Sn3Se2Te [P-3m1], started as P3m1 by RPA@r²SCAN => formation energy -0.36 eV/atom
WMo2Ru2 [I4mm] by PET-OMat-S (machine-learned potential) => formation energy 0.16 eV/atom
TiVPtSe₆ [Cm, no. 8] by r²SCAN+D3(BJ) => formation energy -0.82 eV/atom
TaCo₂Ga [P4/mmm, no. 123] by WC => formation energy -0.24 eV/atom
Ru2NiAl4 [R-3m] by HSE06 => formation energy -0.64 eV/atom
BaSiAs₂O₈ [C2/m, no. 12] by r2SCAN => formation energy -2.18 eV/atom
Sr₄CaCu [P4/mmm, no. 123] by r²SCAN+D3(BJ) => formation energy 0.06 eV/atom
V₂Mn [P-3m1, no. 164] by PBEsol => formation energy -0.24 eV/atom